Calculated properties

formula; space group; system; theory; remark; specific surface energy [J/m2]
Y2ThIr; Pnma; (101) surface; r2SCAN; -; 1.18
Co16SnSi15; Fm-3m; (331) surface; r2SCAN; -; 1.09
HgCd2Te3; Cc; (010) surface; r2SCAN+rVV10; -; 0.31
CdCu2SiS4(010); Pmn21, #31; -; r2SCAN; -; 0.24
Au16MoY15(100); Fm-3m, #225; -; r2SCAN; -; 1.34
PtSc2(010); Pnma, #62; -; r2SCAN; -; 1.47
ZrMgO3(0001); R-3, #148; -; r2SCAN+rVV10; -; 1.25
HfZnAl; Imma; (011) surface; r2SCAN; -; 1.77
Cd2Pt3(201); P4/m, #83; -; r2SCAN; -; 1.42
AlW2Si3(110); P4mm, #99; -; r2SCAN; -; 2.35
Mo2O3(10-14); R-3c, #167; -; r2SCAN; -; 2.28
V3NaO8(10-1); P21/m, #11; -; r2SCAN; may be polar; 0.90